TiIrCuAl5 in P3m1
functional: DFT-LDA
density of states within about 0.2 eV of the Fermi level: 0.388 states/eV per atom

B7As3Sb4 in R3, biaxially strained by -2.4% in the (0001) plane
functional: r2SCAN meta-GGA
hole mass (harmonic mean over directions): 0.226 m_e
mean in-plane stress, positive in tension: -8.302 GPa

C7H5IO2 in P21, at 1.5 GPa
functional: DFT-LDA
remark: doubtful
mean electron mass: 4.08 electron masses

PbTiAs2O8 in C2/m, +3% biaxial strain in the (010) plane
functional: HSE06 hybrid DFT
mean electron mass: 1.28 electron masses

CeMg2Si2-type BaPd2As2, under 3 GPa pressure
functional: DFT-LDA
density of states within about 0.2 eV of the Fermi level: 0.495 states/eV per atom

CoPtPd2Si5 in P3m1
functional: DFT (PBEsol)
volume: 15.1 Å³ per atom

In2PdAu3Sn3 intermetallic in P3m1
functional: SevenNet-l3i5 (machine-learned potential)
remark: without LO-TO splitting
top optical phonon: 148 cm⁻¹

VPd2Au intermetallic in R-3m
functional: HSE06 hybrid DFT
density of states within about 0.2 eV of the Fermi level: 0.678 states/eV per atom
mean Fermi velocity: 5.430 10⁵ m/s